First-principles data

## As1 Ca2 Cl5 Ge1 (P3m1)
r2SCAN+rVV10 results
remark: or more
electron effective mass in the heaviest direction: 50 m_e
highest hole effective mass in any crystal direction: 50 m_e

## Na2GeSeCl2 (Pmn21)
r2SCAN+rVV10 results
remark: or more
electron effective mass in the heaviest direction: 50 m_e
highest hole effective mass in any crystal direction: 50 m_e

## Ba2Mg3MnSb4 (P3m1)
r2SCAN+rVV10 results
remark: or more
electron effective mass in the heaviest direction: 50 m_e

## alpha-TiNBr
r2SCAN+rVV10 results
remark: or more
electron effective mass in the heaviest direction: 50 m_e
highest hole effective mass in any crystal direction: 50 m_e

## Ag1 Cs1 O2 (Cmcm)
r²SCAN results
remark: or more
electron effective mass in the heaviest direction: 50 m_e

## Ca1 I3 N1 Zr1 (P21/c)
r2SCAN+rVV10 results
remark: or more
electron effective mass in the heaviest direction: 50 m_e
highest hole effective mass in any crystal direction: 50 m_e

## B1 Mo2 Se4 Te1 (P3m1)
r2SCAN+D4 results
remark: or more
electron effective mass in the heaviest direction: 50 m_e
highest hole effective mass in any crystal direction: 50 m_e

## Ba2 O4 Ti1 (I4/mmm)
a calculation of effective masses (r2SCAN on HSE06's structure, without spin-orbit coupling) results
remark: or more
electron effective mass in the heaviest direction: 50 m_e

## BaHfN2 (P4/nmm)
GGA-PBE results
remark: or more
electron effective mass in the heaviest direction: 50 m_e

## Si12O23 (C2)
r²SCAN results
remark: or more
electron effective mass in the heaviest direction: 50 m_e
highest hole effective mass in any crystal direction: 50 m_e

## Ge1 I2 La2 (R-3m)
r²SCAN results
remark: or more
electron effective mass in the heaviest direction: 50 m_e

## Ge2 I4 Te3 (R-3m)
r2SCAN+D4 results
remark: or more
electron effective mass in the heaviest direction: 50 m_e
highest hole effective mass in any crystal direction: 50 m_e

## Ge1 I4 Sr1 (P21/m)
r2SCAN+rVV10 results
remark: or more
electron effective mass in the heaviest direction: 50 m_e

## I5 In2 La1 (P21/m)
r2SCAN+rVV10 results
remark: or more
electron effective mass in the heaviest direction: 50 m_e
highest hole effective mass in any crystal direction: 50 m_e

## α-ZrNI (Pmmn)
r2SCAN+D4 results
remark: or more
electron effective mass in the heaviest direction: 50 m_e

## Ba2 Hf1 S4 (I4/mmm)
r²SCAN results
remark: or more
electron effective mass in the heaviest direction: 50 m_e

## Ca2 O3 Tl2 (R-3m)
a calculation of effective masses (r2SCAN on HSE06's structure, without spin-orbit coupling) results
remark: or more
electron effective mass in the heaviest direction: 50 m_e

## Hf3 S7 Se2 (P-1)
a calculation of effective masses (r2SCAN on HSE06+D3's structure, without spin-orbit coupling) results
remark: or more
electron effective mass in the heaviest direction: 50 m_e

## Br1 Se3 Y2 (C2/m)
r²SCAN results
remark: or more
electron effective mass in the heaviest direction: 50 m_e
highest hole effective mass in any crystal direction: 50 m_e